With a fit to the RPA's screening (on r2SCAN's bands), we obtain for KTaO<sub>3</sub> (KTO) (space group Pm-3m, no. 221) an inverse screening length of 1.40 Å⁻¹.

Calculations on WTeSe/PdSe<sub>2</sub> bilayer with r2SCAN+rVV10 yield an E<sub>b</sub> of 16.2 meV/Å², an interface spacing of 3.32 Å and a potential step due to the interface dipole of -0.0652 eV.

With r2SCAN+rVV10 with HSE06 band edges, we obtain for CaO<sub>2</sub>(001) [I4/mmm] with a KBr(100) [Fm-3m] overlayer, fit 2 a band offset VBM(KBr) − VBM(CaO<sub>2</sub>) of -0.105 eV and a band offset CBM(KBr) − CBM(CaO<sub>2</sub>) of 0.301 eV.

With r2SCAN+rVV10, we obtain for the Ti<sub>2</sub>AlN(0001) [P6<sub>3</sub>/mmc]/La<sub>2</sub>O<sub>3</sub>(0001) [P-3m1] interface a shortest interfacial contact distance of 2.08 Å and an interface dipole potential step ΔV of 3.02 eV.

With r2SCAN+rVV10 with HSE06 band edges, we obtain for monolayer InSe on Cu(100) (remark: this method failed a lab check: a barrier's change between two contacts, against spectra) a φ<sub>Bn</sub> of 0.249 eV and a φ<sub>Bp</sub> of 2.16 eV.

With r2SCAN+rVV10, we obtain for the TiO<sub>2</sub>(112) [I4<sub>1</sub>/amd]/CdCN<sub>2</sub>(01-12) [R-3m] interface a W<sub>sep</sub> of 0.632 J/m2, a shortest interfacial contact distance of 2.03 Å and an interface dipole potential step ΔV of 1.15 eV.

Calculations on the Hf<sub>3</sub>Ge<sub>2</sub>(110) [P4/mbm]/BN(110) [F-43m] interface with r2SCAN+rVV10 yield a shortest interfacial contact distance of 1.99 Å and an interface dipole potential step ΔV of -1.03 eV.

With r2SCAN, we obtain for Cu on AlAs(001) an areal energy density of the interface of 1.37 J/m2.

With r2SCAN+rVV10 with HSE06 band edges, we obtain for Bi<sub>2</sub>MoO<sub>6</sub>(100) [Pca2<sub>1</sub>] with a TiO<sub>2</sub>(112) [I4<sub>1</sub>/amd] overlayer a band offset VBM(TiO<sub>2</sub>) − VBM(Bi<sub>2</sub>MoO<sub>6</sub>) of -0.169 eV and a band offset CBM(TiO<sub>2</sub>) − CBM(Bi<sub>2</sub>MoO<sub>6</sub>) of 0.378 eV.

With r2SCAN+rVV10, we obtain for the CdS(10-10) [P6<sub>3</sub>mc]/InSe(0001) [P-6m2] interface a W<sub>sep</sub> of 0.319 J/m2, a shortest interfacial contact distance of 3.07 Å and an interface dipole potential step ΔV of 0.648 eV.

Calculations on NiGa/CdSe(0001) with r2SCAN with HSE06 band edges (remark: this method failed a lab check: a barrier's change between two contacts on one III–V crystal; this method failed a lab check: a barrier's change between two nitrides or other such compounds on Si or Ge) yield a φ<sub>Bn</sub> of -0.0412 eV and a φ<sub>Bp</sub> of 1.46 eV.

With r2SCAN+rVV10, we obtain for the Fe(110) [Im-3m]/HfO<sub>2</sub>(10-1) [P2<sub>1</sub>/c] interface a shortest interfacial contact distance of 2.01 Å and an interface dipole potential step ΔV of 1.20 eV.

Calculations on Si<sub>0.8</sub>Ti<sub>0.2</sub>O<sub>2</sub> in contact with GaN with r2SCAN with hybrid band edges (remark: a learned potential made the glass) yield a band offset VBM(GaN) − VBM(Si<sub>0.8</sub>Ti<sub>0.2</sub>O<sub>2</sub>) of 2.39 eV.

With r2SCAN+rVV10, we obtain for WSe2 on Mo0.25W0.75Te2 an E<sub>b</sub> of 17.4 meV/Å², an interface spacing of 3.72 Å and a potential step due to the interface dipole of 0.0517 eV.

Calculations on Rh(001) on ZnF2(100) (rutile structure) with r2SCAN+rVV10 with HSE06 band edges yield a φ<sub>Bn</sub> of 2.11 eV.

With r2SCAN+rVV10, we obtain for the Ti<sub>5</sub>Te<sub>4</sub>(100) [I4/m]/Ba<sub>3</sub>As<sub>2</sub>O<sub>8</sub>(0001) [R-3m] interface a shortest interfacial contact distance of 3.19 Å and an interface dipole potential step ΔV of 0.609 eV.